r²SCAN gives a Si vacancy close to the SiO2/strained Si0.75Ge0.25(110) interface (in-plane lattice constant of Si) (distance into Si0.75Ge0.25 from interface 1: 2.9 Å, first coordination shell of 2 Ge and 2 Si) (remark: one site in one model; a metastable level in HSE06; includes a wider rearrangement of the stack; the carrier is trapped on other atoms nearby; its rebonding leaves an atom further out short of a bond; not converged with the cell's size; the same calculation in HSE06 missed its lab check) a thermodynamic charge-state transition energy (0/-1) from the valence band top of Si0.75Ge0.25 of 0.54 eV.